| Compound | Symmetry | Case | Method | Remark | Result |
|---|---|---|---|---|---|
| Tl₂BiO₅ | C2/c | uniaxial [100] strain of -0.75% | r2SCAN | - | a-axis lattice constant 11.45 angstrom; unit-cell parameter b 5.813 angstrom; lattice constant c 7.810 angstrom; D_calc 9.497 g/cm3; mean nearest-neighbor separation 2.191 angstrom; minimum first-shell distance around O 2.164 angstrom |
| C₁₀H₄Cl₅NO₂S | P-1 | uniaxial [001] strain of -2% | r2SCAN+rVV10 | - | me* 4.28 mₑ |
| PtNiCu₂Al₆ | P3m1 | - | r2SCAN | - | a-axis lattice constant 4.140 angstrom; lattice constant c 9.899 angstrom; D_calc 6.133 g/cm3; mean nearest-neighbor separation 2.433 angstrom |
| Ti3Mo4 | I4/mmm | +0.8% biaxial strain in the (001) plane | HSE06 | - | volume 16.0 Å³/atom |
| RbCsSc₂S₄ | P-6m2 | - | PET-MAD-S 1.6+D3(BJ) (machine-learned potential) | - | bulk modulus B 52 GPa |
| MoRu2Al6 | Fmmm | +1% biaxial strain in the (001) plane | r2SCAN | - | longest Mo bond length in the first coordination shell 3.192 angstrom; strain perpendicular to the (001) plane -0.814 % |
| C₄H₁₂F₄O₂Se₂Sn₂ | P-1 | at p = 2 GPa | DD-r2SCANH | - | calculated minimum direct band gap 6.275 eV |
| Co₄GeSi | P4/mmm | - | PBEsol | - | enthalpy of formation -0.06 eV per atom |
| CdCu₇O₈ | P3m1 | - | MACE-MPA-0 (machine-learned potential) | - | Hill shear modulus 14.52 GPa; Hill Young's modulus EH 41.87 GPa; C11 144.6 GPa; C12 123.2 GPa; C13 97.28 GPa; C33 157.3 GPa |
| AgBiTe2 | R-3m | started as R-3m | vdW-DF3-opt2 | doubtful: it includes the strain energy of another functional's geometry | enthalpy of formation -0.13 eV per atom |
| ErAsO₄ | I4₁/a | in the GdAsO₄ lattice | r2SCANh | - | maximum local spin moment 2.981 Bohr magnetons |
| Zr4SiC5 | R3m | - | rev-vdW-DF2 | - | calculated VBM–CBM gap 0.00 eV |
| NiCuAl₄ | C2/m | - | HSE06 | - | volume 13.9 Å³/atom |
| vacancy-ordered double perovskite cesium hexachlorostannate | Fm-3m | - | r2SCAN | doubtful | directional harmonic mean hole mass ⟨1/mh*⟩⁻¹ 1.881 mₑ |
| K2BaIrO4 | I-4m2 | - | LDA | doubtful: the gap is so narrow that the bands may be crossed or inverted | calculated VBM–CBM gap 0.12 eV |
| CaN₆ | Fddd | -1.2% biaxial strain parallel to (100) | r2SCAN | - | E_strain 1.462 meV/atom; mean biaxial stress (tension positive) -1.042 GPa |